formula	symmetry	system	method	remark	result
Ge3SiO8	P3221	holes	r2SCAN with spin–orbit coupling	The holes are so heavy that they may hop rather than move in bands, which the calculation assumes	highest power factor over relaxation time (300 K) 9.2 ×10¹⁰ W/(m K² s); highest power factor over relaxation time (600 K) 11 ×10¹⁰ W/(m K² s); highest power factor over relaxation time (900 K) 12 ×10¹⁰ W/(m K² s)
trigonal BaCa2MgSi2O8	P-3	conduction-band electrons	r2SCAN with spin–orbit coupling	-	highest power factor over relaxation time (with a coefficient of at least 100 microvolt per K, 600 K) 7.3 ×10¹⁰ W/(m K² s)
BaIn2O4	Pnma	electrons	r2SCAN with spin–orbit coupling	-	highest power factor over relaxation time (300 K) 2.1 ×10¹⁰ W/(m K² s); highest power factor over relaxation time (600 K) 6.2 ×10¹⁰ W/(m K² s); highest power factor over relaxation time (900 K) 12 ×10¹⁰ W/(m K² s)
hexagonal Y2AgAuO4	P-6m2	conduction-band electrons	r2SCAN with spin–orbit coupling	-	highest power factor over relaxation time (300 K) 3.8 ×10¹⁰ W/(m K² s); highest power factor over relaxation time (600 K) 7.9 ×10¹⁰ W/(m K² s); highest power factor over relaxation time (900 K) 12 ×10¹⁰ W/(m K² s)